DFT results

At the rev-vdW-DF2 level, Si2SeS in P1 shows an electron effective mass of 0.39 electron masses. According to PBEsol, substitutional Al on the Ge site (4-fold site) in La2Zn4SnGe3 in C222 (sublattice concentration 1/9) has a lattice constant a of 6.228 Å, a lattice constant b of 6.195 Å, a lattice constant c of 10.39 Å, a mean distance from the doped site to its 4 nearest neighbours of 2.599 Å and a change in volume per atom of -0.577 %. At the r²SCAN level, substitutional Cd on the Al site (site 3 of 3) in Sc6InAl5 in C2/m (sublattice concentration 1/10) shows a lattice constant a of 8.390 Å, a lattice constant b of 14.48 Å, a lattice constant c of 4.825 Å, a mean distance from the doped site to its 8 nearest neighbours of 2.977 Å and a change in volume per atom of 1.351 %. According to r2SCAN+SOC, CaInAs (100) in P4/nmm (film 12.5 angstroms in thickness) has a density of states within about 0.2 eV of the Fermi level of 0.288 states/eV per atom. According to HISS+SOC, Pt4Ag (101) in I4/m (film 9.9 angstroms in thickness) (remark: doubtful: it includes the strain energy of another functional's geometry) has a surface energy of 2.06 J/m². At the r²SCAN level, TaNbSi2P2 in P4mm shows a density of states within about 0.4 eV of the Fermi level of 0.220 states/eV per atom. At the HSE06 level, Sr4BiBr5 in C2/m shows a lattice constant a of 19.72 Å, a lattice constant b of 4.675 Å, a lattice constant c of 9.092 Å, a density of 3.980 g/cm³, a mean distance to the nearest neighbour of 3.135 Å and a β of the conventional cell of 107.3 °. At the r²SCAN level, ScGa (100) in Cmcm (film 4.0 angstroms in thickness) shows a work function of 3.39 eV. According to r²SCAN, Ti2Nb2CN3 (110) in P4mm (film 4.3 angstroms in thickness) has a work function of 2.94 eV. At the LDA level, the neutral Co vacancy in Fe9Co2Pt in P4/mmm (24-atom supercell, elemental reference states) (remark: doubtful: it includes the strain energy of another functional's geometry) shows a formation energy of 2.28 eV. At the r²SCAN level, KAu3Sn3 (100) in Pmmn (film 9.3 angstroms in thickness) shows a work function of 3.86 eV. According to r²SCAN, the neutral As vacancy in CaGa2As2O7 in R32 (cell size N_atoms = 36) has a mean outward shift of the defect site's first shell of neighbours of -0.062 Å and a largest shift of a host atom of 0.410 Å. According to r²SCAN, Fe5Si in P4/mmm has a formation energy of -0.10 eV per atom. According to HSE06, K2NaLiTe2 in P-4m2 has a volume of 32.8 Å³ per atom. According to HSE12s, substitutional Sn on the In site (next to 4 In and 8 Ti) in Ti5In3 in Cmmm (sublattice concentration 1/12) has a density of states within about 0.4 eV of the Fermi level of 0.761 states/eV per atom. According to MACE-MPA-0 (machine-learned potential), CrIr5 in Amm2 has a bulk modulus of 351 GPa. At the PBEsol level, SrHfPd2 (110) in P4/mmm (film 9.6 angstroms in thickness) shows a surface energy of 0.96 J/m². According to HISS, CoPt2Ni3 in Cm has a magnetic moment of 0.93 μB per atom. At the HSE06 level, Cr3Fe3GeAs2 (10-10) in P-62m (film 20.4 angstroms in thickness) (remark: doubtful) shows a work function of 4.24 eV. At the PBEsol level, YSc5AlN7 in Cm (remark: doubtful: it relaxed to a cell whose proportions differ from the given one's by over 8%) shows a calculated gap between filled and empty levels of 0.072 eV. According to rev-vdW-DF2, the (110) surface of Ta5Ru in P4/mmm (6.8 Å film) (remark: doubtful: it includes the strain energy of another functional's geometry) has a surface energy of 2.95 J/m². At the PBEsol level, GeSiO4 (001) in P21/c (film 7.0 angstroms in thickness) shows an electron affinity of 4.38 eV. At the SevenNet-l3i5 (machine-learned potential) level, Mn3Ga2Al (010) in Cmmm (film 11.4 angstroms in thickness) shows a surface energy of 1.05 J/m². At the BEEF-vdW level, NbTaMo7 in Fmm2 shows a density of states within about 0.4 eV of the Fermi level of 0.556 states/eV per atom and an energy of mixing from NbMo8 and NbTa8 in the I4/mmm structure of -43.46 meV/atom. According to HSE06, Na10AsPO8Te2 in P-4m2 has a calculated band gap of 3.47 eV. According to PBEsol+DMFT, Ca2MgCoRh in C2/c has a largest lasting moment of a d shell in the paramagnet of 0.924 μB, a largest instantaneous moment of a d shell of 1.493 μB and a mass enhancement of the quasiparticles of 2.345. At the vdW-DF-cx level, HfLi2Au2Hg in Cm (remark: doubtful: it includes the strain energy of another functional's geometry) shows a formation energy of -0.32 eV per atom. According to optB88-vdW, Ag3In in I4/mmm has a density of states within about 0.2 eV of the Fermi level of 0.307 states/eV per atom and a mean Fermi velocity of 11.88 10⁵ m/s. According to LDA, monoclinic wolframite scandium niobate (010) (film 17.0 angstroms in thickness) has an electron affinity of 3.58 eV. According to MACE-MPA-0 (machine-learned potential), Ti3Ru2 in P4/mmm has a volume of 15.0 Å³ per atom. Experimentally, TiN (Fm-3m) has a shear modulus of 173 GPa (Brillouin scattering), a Young's modulus of 350 GPa, a C11 of 625 GPa (cubic), a C12 of 165 GPa (cubic) and a C44 of 163 GPa (cubic). At the optPBE-vdW level, rocksalt titanium mononitride shows a density of states within about 0.4 eV of the Fermi level of 0.440 states/eV per atom, a shear modulus (Hill average) of 182.3 GPa, a Young's modulus (Hill average) of 447.5 GPa, an elastic constant C11 of 566.1 GPa, an elastic constant C12 of 127.0 GPa and an elastic constant C44 of 161.0 GPa. At the PBEsol level, substitutional Au on the Al site (next to 6 Al and 8 Ru) in Ru2Al3 in I4/mmm (sublattice concentration 1/15) shows a density of states within about 0.4 eV of the Fermi level of 0.305 states/eV per atom.